DFT results

Cu4CrTe4 in I-42m | r2SCAN | EFG Vzz (Cr): -0.08 ×10²¹ V/m² | electric field gradient asymmetry η at the chromium nucleus: 0.00 | abs(CQ) for Cr: 0.302 MHz | highest Cr NQR frequency: 0.151 MHz | EFG Vzz (Te): 4.54 ×10²¹ V/m² | electric field gradient asymmetry η at the tellurium nucleus: 0.55
In10Pb6S21 in C2/m, No. 12 | r2SCAN + spin-orbit coupling | valence-band spin splitting: 0.00 meV | valence-band linear Rashba/Dresselhaus spin-splitting coefficient: 0.00 eV Å | magnitude of the conduction-band spin splitting: 0.00 meV | spin-splitting parameter α of the conduction band: 0.00 eV Å